Simulation summary

[LAK on r²SCAN geometries] amorphous InGaZnO4 (cooled at 270 K/ps), O atom (bonded to 2 Ga and 2 Zn at 1.84 to 2.33 Å), defect-free, quenched sample 6 (remark: such values missed their lab check; a learned potential made the glass): ¹⁷O quadrupole coupling constant (C_Q) = 2.78 MHz
[HSE06 on r²SCAN geometries] amorphous In-Ga-O with In:Ga = 1:1, O atom (bonded to 2 In and 1 Ga; 2.63 Å from the defect) at an O vacancy (charge 0; the missing O was bonded to 1 In and 2 Ga; nearest metals Ga at 1.6 Å, In at 2.2 Å, Ga at 3.1 Å, Ga at 3.7 Å and In at 3.8 Å) (remark: such values missed their lab check; a learned potential made the glass; the sign means little, as η is near 1): ¹⁷O quadrupole coupling constant (C_Q) = 4.81 MHz
[r2SCAN] a-In–Ga–Zn–O with cation ratio In:Ga:Zn = 4:2:3, O atom (bonded to 2 In, 1 Ga and 1 Zn; 3.52 Å from the defect) at an O vacancy (charge 0; the missing O was bonded to 1 In, 1 Ga and 1 Zn; nearest metals In at 1.4 Å, Zn at 1.9 Å, Zn at 2.7 Å, Ga at 3.1 Å and In at 3.4 Å) (remark: such values missed their lab check; a learned potential made the glass; the sign means little, as η is near 1): ¹⁷O quadrupole coupling constant (C_Q) = 3.21 MHz, electric field gradient asymmetry parameter = 0.93
[HSE06 on r²SCAN geometries] a-In–Ga–Zn–O with cation ratio In:Ga:Zn = 2:2:1, O atom (bonded to 2 In, 1 Ga and 1 Zn; 2.51 Å from the defect) at interstitial H (charge -1; as H on metal; nearest metals In at 1.9 Å, In at 2.0 Å, Ga at 2.8 Å, Ga at 3.0 Å and In at 3.3 Å) (remark: such values missed their lab check; a learned potential made the glass; usually not the lowest form at this charge): ¹⁷O quadrupole coupling constant (C_Q) = 2.51 MHz
[LAK on r²SCAN geometries] a-In–Ga–Zn–O with cation ratio In:Ga:Zn = 1:4:1, O atom (bonded to 2 Ga and 1 Zn at 1.83 to 1.98 Å), pristine structure from quench run 2 (remark: such values missed their lab check; a learned potential made the glass): ¹⁷O quadrupole coupling constant (C_Q) = -5.52 MHz
[LAK on r²SCAN geometries] a-In–Ga–Zn–O with cation ratio In:Ga:Zn = 10:1:1, O atom (bonded to 3 In and 1 Zn at 1.98 to 2.39 Å), pristine structure from quench run 1 (remark: such values missed their lab check; a learned potential made the glass): ¹⁷O quadrupole coupling constant (C_Q) = -2.10 MHz
[HSE06 on r²SCAN geometries] amorphous In-Ga-O with In:Ga = 1:5, O atom (bonded to 2 In and 1 Ga; 1.67 Å from the defect) at an O vacancy holding two H (charge +2; as one H on metal and a hydroxyl; the missing O was bonded to 1 In and 3 Ga; nearest metals Ga at 1.9 Å, Ga at 2.2 Å, Ga at 2.3 Å, In at 2.5 Å and Ga at 3.6 Å) (remark: such values missed their lab check; a learned potential made the glass): ¹⁷O quadrupole coupling constant (C_Q) = 4.34 MHz
[r2SCAN] a-In–Ga–Zn–O with cation ratio In:Ga:Zn = 3:2:1, O atom (bonded to 2 In, 1 Ga and 1 Zn; 2.67 Å from the defect) at interstitial H (charge -1; as a hydroxyl; nearest metals In at 2.6 Å, In at 2.7 Å, In at 2.9 Å, In at 2.9 Å and Ga at 3.2 Å) (remark: such values missed their lab check; a learned potential made the glass; it may ionize in a larger cell; metals trap two of the electrons, and in HSE06 such forms are almost never as stable as charge +1): ¹⁷O quadrupole coupling constant (C_Q) = -3.07 MHz, electric field gradient asymmetry parameter = 0.86
[HSE06 on r²SCAN geometries] a-In–Ga–Zn–O with cation ratio In:Ga:Zn = 1:3:2, O atom (bonded to 2 Ga and 1 Zn; 3.52 Å from the defect) at interstitial H (charge -1; as a hydroxyl; nearest metals Zn at 2.5 Å, In at 2.7 Å, Ga at 2.8 Å, In at 2.8 Å and In at 3.0 Å) (remark: such values missed their lab check; a learned potential made the glass; metals trap two of the electrons, and in HSE06 such forms are almost never as stable as charge +1; includes a lasting rearrangement of the glass): ¹⁷O quadrupole coupling constant (C_Q) = 4.09 MHz
[LAK on r²SCAN geometries] amorphous Ga2O3, O atom (bonded to 3 Ga; 3.31 Å from the defect) at interstitial H (charge +1; as a hydroxyl; nearest metals Ga at 2.3 Å, Ga at 2.4 Å, Ga at 2.5 Å, Ga at 2.7 Å and Ga at 3.1 Å) (remark: such values missed their lab check; a learned potential made the glass): ¹⁷O quadrupole coupling constant (C_Q) = 5.31 MHz
[r²SCAN with semicore states] amorphous In-Ga-Zn oxide (In:Ga:Zn = 1:1:2), O atom (bonded to 1 In and 3 Zn at 1.87 to 2.26 Å), defect-free, quenched sample 1 (remark: such values missed their lab check; a learned potential made the glass): ¹⁷O quadrupole coupling constant (C_Q) = 1.57 MHz
[r2SCAN] amorphous In-Zn-O with In:Zn = 1:1, O atom (bonded to 2 In and 2 Zn at 1.98 to 2.11 Å), pristine structure from quench run 2 (remark: such values missed their lab check; a learned potential made the glass): ¹⁷O quadrupole coupling constant (C_Q) = 2.34 MHz, electric field gradient asymmetry parameter = 0.78
[r2SCAN] amorphous In-Zn-O with In:Zn = 5:1, O atom (bonded to 1 In and 2 Zn; 3.45 Å from the defect) at an O vacancy holding one H (charge +1; as H on metal; the missing O was bonded to 1 In and 2 Zn; nearest metals In at 1.8 Å, Zn at 2.1 Å, Zn at 2.7 Å, In at 3.6 Å and In at 3.6 Å) (remark: such values missed their lab check; a learned potential made the glass): ¹⁷O quadrupole coupling constant (C_Q) = 5.48 MHz, electric field gradient asymmetry parameter = 0.11
[LAK on r²SCAN geometries] a-In–Ga–Zn–O with cation ratio In:Ga:Zn = 3:1:2, O atom (bonded to 2 In and 2 Zn; 3.56 Å from the defect) at an O vacancy holding two H (charge +2; as one H on metal and a hydroxyl; the missing O was bonded to 4 In; nearest metals In at 2.0 Å, In at 2.2 Å, In at 2.3 Å, In at 2.5 Å and Ga at 3.5 Å) (remark: such values missed their lab check; a learned potential made the glass; includes a lasting rearrangement of the glass): ¹⁷O quadrupole coupling constant (C_Q) = 1.91 MHz
[r2SCAN] a-In–Ga–Zn–O with cation ratio In:Ga:Zn = 2:1:2, O atom (bonded to 2 In and 2 Zn at 1.96 to 2.25 Å), pristine structure from quench run 1 (remark: such values missed their lab check; a learned potential made the glass): ¹⁷O quadrupole coupling constant (C_Q) = -2.80 MHz, electric field gradient asymmetry parameter = 0.47
[LAK on r²SCAN geometries] a-In–Ga–Zn–O with cation ratio In:Ga:Zn = 1:3:6, O atom (bonded to 2 Ga and 1 Zn at 1.84 to 2.01 Å), pristine structure from quench run 1 (remark: such values missed their lab check; a learned potential made the glass): ¹⁷O quadrupole coupling constant (C_Q) = 4.88 MHz
[LAK on r²SCAN geometries] amorphous In-Ga-Zn oxide (In:Ga:Zn = 5:1:6), O atom (bonded to 1 In and 3 Zn; 2.79 Å from the defect) at an O vacancy holding one H (charge -1; as H on metal; the missing O was bonded to 1 In, 1 Ga and 2 Zn; nearest metals Zn at 1.9 Å, Ga at 1.9 Å, In at 2.2 Å, Zn at 2.3 Å and Zn at 3.4 Å) (remark: such values missed their lab check; a learned potential made the glass; it may ionize in a larger cell; metals trap two of the electrons, and in HSE06 such forms are almost never as stable as charge +1): ¹⁷O quadrupole coupling constant (C_Q) = -0.97 MHz
[r2SCAN] a-In–Ga–Zn–O with cation ratio In:Ga:Zn = 1:2:1, O atom (bonded to 2 Ga and 1 Zn; 2.77 Å from the defect) (the lower in coupling of 2 such) at an O vacancy holding one H (charge -1; as H on metal; the missing O was bonded to 1 In, 1 Ga and 1 Zn; nearest metals Ga at 1.7 Å, In at 2.1 Å, Zn at 2.5 Å, Ga at 2.9 Å and Ga at 3.1 Å) (remark: such values missed their lab check; a learned potential made the glass; it may ionize in a larger cell; metals trap two of the electrons, and in HSE06 such forms are almost never as stable as charge +1): ¹⁷O quadrupole coupling constant (C_Q) = -3.20 MHz, electric field gradient asymmetry parameter = 0.73
[HSE06 on r²SCAN geometries] amorphous In-Ga-Zn oxide (In:Ga:Zn = 5:1:3), O atom (bonded to 3 In and 1 Zn; 3.40 Å from the defect) at interstitial H (charge -1; as H on metal; nearest metals In at 1.9 Å, In at 1.9 Å, In at 2.5 Å, In at 2.8 Å and Zn at 3.3 Å) (remark: such values missed their lab check; a learned potential made the glass; usually not the lowest form at this charge): ¹⁷O quadrupole coupling constant (C_Q) = -3.68 MHz
[r2SCAN] amorphous In2O3, O atom (bonded to 3 In; 3.83 Å from the defect) (the lower in coupling of 2 such) at an O vacancy (charge +2; the missing O was bonded to 3 In; nearest metals In at 2.4 Å, In at 2.6 Å, In at 2.8 Å, In at 3.8 Å and In at 3.9 Å) (remark: such values missed their lab check; a learned potential made the glass): ¹⁷O quadrupole coupling constant (C_Q) = 3.20 MHz, electric field gradient asymmetry parameter = 0.72
[HSE06 on r²SCAN geometries] amorphous Ga-Zn-O with Ga:Zn = 1:1, O atom (bonded to 1 Ga and 2 Zn; 2.96 Å from the defect) at an O vacancy holding one H (charge +1; as H on metal; the missing O was bonded to 2 Ga and 2 Zn; nearest metals Zn at 1.8 Å, Zn at 2.0 Å, Ga at 2.5 Å, Zn at 3.0 Å and Ga at 3.0 Å) (remark: such values missed their lab check; a learned potential made the glass): ¹⁷O quadrupole coupling constant (C_Q) = 5.18 MHz
[r2SCAN] amorphous In-Zn-O with In:Zn = 1:5, O atom (bonded to 1 In and 2 Zn; 3.96 Å from the defect) at an O vacancy (charge +2; the missing O was bonded to 3 In; nearest metals In at 2.1 Å, In at 2.3 Å, In at 2.9 Å, Zn at 2.9 Å and Zn at 3.1 Å) (remark: such values missed their lab check; a learned potential made the glass; includes a lasting rearrangement of the glass): ¹⁷O quadrupole coupling constant (C_Q) = 4.02 MHz, electric field gradient asymmetry parameter = 0.89
[LAK on r²SCAN geometries] amorphous In-Ga oxide (In:Ga = 3:1), O atom (bonded to 2 In and 1 Ga; to 3 In and 1 Ga without the defect; 2.63 Å from the defect) at an O vacancy holding one H (charge -1; as H on metal; the missing O was bonded to 2 In and 2 Ga; nearest metals Ga at 2.0 Å, In at 2.2 Å, In at 2.4 Å, Ga at 2.5 Å and Ga at 3.3 Å) (remark: such values missed their lab check; a learned potential made the glass; it may ionize in a larger cell; metals trap two of the electrons, and in HSE06 such forms are almost never as stable as charge +1; includes a lasting rearrangement of the glass): ¹⁷O quadrupole coupling constant (C_Q) = -3.19 MHz
[HSE06 on r²SCAN geometries] a-In–Ga–Zn–O with cation ratio In:Ga:Zn = 2:1:1, O atom (bonded to 1 In and 3 Zn; 3.54 Å from the defect) at interstitial H (charge +1; as a hydroxyl; nearest metals Zn at 2.3 Å, In at 2.6 Å, In at 2.7 Å, In at 2.9 Å and In at 2.9 Å) (remark: such values missed their lab check; a learned potential made the glass): ¹⁷O quadrupole coupling constant (C_Q) = 3.93 MHz